Simulation summary

We ran rev-vdW-DF2 on Bi2Sb [C2/m] (-1% uniaxial strain along [001]) (remark: doubtful) and found that its electronic density of states near the Fermi level (within about 0.2 eV) is 0.095 states/eV per atom.

When orthorhombic AuSn₈Sb [No. 21] (-2.4% equibiaxial strain in (001), other strain components zero) is calculated with GGA-PBE (remark: doubtful: the k-mesh, or the interpolation on it, may be too coarse), the electronic density of states near the Fermi level (within about 0.2 eV) is 0.524 states/eV per atom.

When orthorhombic IrSnO₄ [No. 65] (+1% equibiaxial strain in (100)) is calculated with GGA-PBE, the electronic density of states near the Fermi level (within about 0.2 eV) is 0.460 states/eV per atom, the spin polarization near the Fermi level is -8.90 %, the largest local spin magnetic moment μ_spin is 0.326 Bohr magnetons, the strain-induced change in total energy is 3.493 meV per atom and the average in-plane stress (σxx + σyy)/2 (tensile > 0) is 4.964 GPa.

When hexagonal ZrWC₂ [No. 187] (-1.2% equibiaxial strain in (0001)) is calculated with rev-vdW-DF2, the electronic density of states near the Fermi level (within about 0.2 eV) is 0.646 states/eV per atom, the ⟨vF⟩ is 3.184 10⁵ m/s, the strain-induced change in total energy is 6.308 meV per atom and the average in-plane stress (σxx + σyy)/2 (tensile > 0) is -7.262 GPa.

We ran GGA-PBE on trigonal ordered GaP₀.₅Sb₀.₅ [No. 156] (+2% equibiaxial strain in (0001)) and found that its electronic density of states near the Fermi level (within about 0.2 eV) is 0.065 states/eV per atom, its strain-induced change in total energy is 7.488 meV per atom and its average in-plane stress (σxx + σyy)/2 (tensile > 0) is 2.391 GPa.

When tetragonal ordered In₀.₅Ga₀.₅Se₀.₅Te₀.₅ [No. 99] is calculated with optB88-vdW (remark: doubtful: the k-mesh, or the interpolation on it, may be too coarse), the electronic density of states near the Fermi level (within about 0.2 eV) is 0.439 states/eV per atom.

We ran GGA-PBEsol on trigonal RuNbN₂ [No. 156] (under 6 GPa) and found that its electronic density of states near the Fermi level (within about 0.2 eV) is 0.374 states/eV per atom and its ⟨vF⟩ is 5.388 10⁵ m/s.

When hexagonal AuGaSeTe [No. 187] is calculated with DFT-LDA, the electronic density of states near the Fermi level (within about 0.2 eV) is 0.405 states/eV per atom.